First-principles data

According to r2SCAN meta-GGA, neutral V_Al (site 1 of 3) in ZnAl₆ (R3̄m) (28-atom supercell) has a N(E) within ~0.4 eV of EF of 0.365 states/eV per atom.
At the r2SCAN meta-GGA level, Pd_Ir (site 2 of 5) in Ir₅Co₃Al₈ (Amm2) (20% Pd-doped) shows a N(E) within ~0.4 eV of EF of 0.342 states/eV per atom.
At the DFT-LDA level, neutral Oᵢ in B1 zirconium nitride (32-atom supercell) shows a N(E) within ~0.4 eV of EF of 0.321 states/eV per atom.
At the TPSS level, Ge₂SiC (P4̄m2) shows a N(E) within ~0.4 eV of EF of 0.077 states/eV per atom.
At the r2SCAN meta-GGA level, neutral V_W in ordered W₀.₂₅Mo₀.₇₅N (P3̄m1) (32-atom supercell) shows a N(E) within ~0.4 eV of EF of 0.366 states/eV per atom.
According to GGA-PBEsol, KHg₂ (Imma) has a N(E) within ~0.4 eV of EF of 0.472 states/eV per atom.
According to optB86b-vdW, neutral Hᵢ in B27 titanium monosilicide (32-atom supercell) has a N(E) within ~0.4 eV of EF of 0.416 states/eV per atom.
According to GGA-PBEsol, neutral Hᵢ in ε-dititanium nitride (24-atom supercell) has a N(E) within ~0.4 eV of EF of 0.474 states/eV per atom.
At the PBE+D3(BJ) level, HfZrNbS₆ (Cm) (remark: doubtful) shows a N(E) within ~0.4 eV of EF of 0.316 states/eV per atom.
At the r2SCAN meta-GGA level, O substituting for N (site 3 of 3) in Ta2Nb3N5 (P-6m2) (20% O) shows a N(E) within ~0.4 eV of EF of 0.264 states/eV per atom.
According to GGA-PBEsol, W substituting for Na in NaGa4 (I4/mmm) (1 in 5) has a N(E) within ~0.4 eV of EF of 0.325 states/eV per atom.
According to r2SCAN+D3(BJ), TaW2ZrSeS7 (Pm) has a N(E) within ~0.4 eV of EF of 0.405 states/eV per atom and a formation energy referenced to the Pmm2 phases of TaW₂ZrS₈ and TaW₂ZrSe₈ of 6.869 meV per atom.